Computed values

Cs2ZnSn3Se8 [P2_12_12_1] was studied in vdW-DF2, where its formation energy equals -0.68 eV/atom.
CoNb2O6 [Pbcn] was studied in PBE0, where its formation energy equals -2.53 eV/atom.
iron monoaluminide [Pm-3m] was studied in r2SCAN+rVV10, where its formation energy equals -0.19 eV/atom. Experiment gives it a formation enthalpy of -50 kJ/mol (B2).
DyCuGe [P63mc] was studied in vdW-DF2, where its formation energy equals -0.59 eV/atom.